DFT results

1. InAl3BN5 (R3m): PET-OMat-S (machine-learned potential) elastic stiffness c11 83.54 GPa, elastic stiffness c12 348.6 GPa, elastic stiffness c13 80.30 GPa, elastic stiffness c33 471.4 GPa, elastic stiffness c44 63.64 GPa